Crystal  Symmetry  System  Method  Remark  Result
gaseous SbCl2(OiPr)⁻  -  doublet, anion of: dichloro(isopropoxo)antimony  ωB97X-D3(BJ)  -  zero-point energy 2.712 eV
Al-P hydrolysis step in acidic wet etching of AlP (modeled by the Al(OH)₂(H₂O)-PH₂ cluster) with aqueous H₃O⁺  -  1 M etchant, +3 explicit H2O, hydrolytic cleavage  PBE0-D3(BJ)/SMD//B3LYP-D4  this method missed its lab check; in ωB97M-V/SMD it lies below a neighboring minimum, so is no barrier from that side; includes the metal's uptake of water; the metal may hold too few waters  Gibbs energy of the second transition state relative to the separated reactants (Al-P breaks, 25 °C) -60.0 kJ/mol
TiN(111)/o-Hf₀.₅Zr₀.₅O₂/TiN(111) capacitor  -  Ti atom (bonded to 1 H at 1.82 Å and 3 N at 2.05 to 2.11 Å; bonded to the added H; in the electrode's outer plane that the polarization points towards) at interstitial H (1.8 Å into the orthorhombic Hf0.5Zr0.5O2 from the electrode's outer plane that the polarization points towards) in a stack  r²SCAN ΔSCF  atoms' shifts narrowly missed their lab check; one small model of the interface; the stack's own moments are left out  core-level Ti 2p binding-energy shift (relative to the same atom without the defect) 0.18 eV
Mg-doped m-Hf₀.₅Zr₀.₅O₂ (space group P21/c), 3.12 cat.% Mg, with 1.56% compensating and 1.56% uncompensated vacancies on the O sites  -  zero external stress, random alloy modelled by one Zr₁₆Hf₁₅MgO₆₂ SQS  DFT (PBEsol)  not checked against measurements  mean static permittivity (at fixed strain) 19.2; mean optical permittivity 5.25; lowest principal static permittivity (at fixed strain) 16.0; middle principal static permittivity (at fixed strain) 20.0; highest principal static permittivity (at fixed strain) 21.7
P63mc GaN containing 2.7×10²¹ cm⁻³ of Cl_N substitutional defects (6.25% of N sites)  -  neutral dopants in a periodic supercell, undoped r2SCAN lattice parameters, without SOC  LAK on r²SCAN geometries  not checked against measurements; the structure may be peculiar to so small a cell; one dopant per cell can't show mixed charge states  number of free carriers per dopant in the host's bands 0.00
bare GaN(101̄0)  -  band of the umbrella of CH3 bonded to N (mixed with the antisymmetric deformation of CH3 bonded to N; 7 modes per cell) at the reacting site after the step Hf(NMe2)4 → Hf(NMe2)3* + NMe2*, cell covering 1.0 square nanometres  rev-vdW-DF2  the product may have lower forms  harmonic wavenumber (intensity-weighted mean) 1388 cm-1
(Ga, Sb) co-doped anatase TiO₂ (1 Ga_Ti + 1 Sb_Ti in 16 f.u.)  -  configuration: lowest-energy found, stress: none, space group: Pm  r²SCAN+rVV10  not checked against measurements  shortest lattice constant 3.779 Å; middle lattice constant 3.789 Å; longest lattice constant 9.574 Å; volume per formula unit 34.27 Å³; largest displacement from an ideal site 0.10 Å
monoclinic zirconia  P2₁/c, monoclinic  Ti_Zr–Si_Zr complex, charge -1, spin 1/2, about C1 symmetry, nucleus: O with 1 Ti at 2.06 Å and 3 Zr at 2.18 to 2.31 Å, 2.06 Å from the atom with the most spin  r²SCAN on HSE06 geometries  in a test radical the isotropic part was over 25% off the all-electron value  isotropic ¹⁷O hyperfine coupling a 2.06 MHz; axial ¹⁷O hyperfine coupling b (A∥ = a + 2b) -1.35 MHz